When a CoNiSi2(010) slab [Pmn2_1] (10.4 Å film) is calculated with DFT (LDA), the vacuum work function is 4.97 eV. We ran rev-vdW-DF2 on a sheet of In2ClBr [Amm2] (1 layer) and found that its energy of cleavage is 0.31 J/m².